Q: What does r2SCAN+rVV10 give for NaTaN2 (R-3m)?
A: The bulk elastic modulus is 151 GPa.

Q: What does r2SCAN+rVV10 give for K2TiF6 (P-3m1)?
A: The bulk elastic modulus is 39 GPa.

Task: estimate the r2SCAN+rVV10 result for K2CuTaSe4 (Fddd).
Answer: bulk elastic modulus 23 GPa

Q: What does r2SCAN meta-GGA give for Li2MgSiS4 (Pmn2_1)?
A: The bulk elastic modulus is 45 GPa.

Task: estimate the r2SCAN meta-GGA result for wurtzite-stannite Cu2MgSnS4.
Answer: bulk elastic modulus 71 GPa

Task: estimate the r2SCAN+rVV10 result for Cs2LiYI6 (Fm-3m).
Answer: bulk elastic modulus 18 GPa

Task: estimate the r2SCAN+rVV10 result for Cs2LiScI6 (Fm-3m).
Answer: bulk elastic modulus 19 GPa

Task: estimate the r2SCAN+rVV10 result for Cs2KLuCl6 (Fm-3m).
Answer: bulk elastic modulus 22 GPa

Task: estimate the r2SCAN+rVV10 result for Na2SnF6 (P4_2/mnm).
Answer: bulk elastic modulus 40 GPa

Q: What does r2SCAN meta-GGA give for AcH2 (Fm-3m)?
A: The bulk elastic modulus is 57 GPa.